Calculated properties

Rh (Fm-3m), cleavage through a sheet of P on Rh sites in the (111) plane, 4.0 P per nm² or 1 per 4 primitive cells of the plane, neutral cell, cut between atomic planes 2.19 Å apart | DFT (r2SCAN) (remark: not checked against measurements) | change in the rigid work of separation per P atom (from the pure crystal's): -1.06 eV | peak traction (in rigid separation): 29.6 GPa | relative change in the peak traction (from the pure crystal's): -14.3 %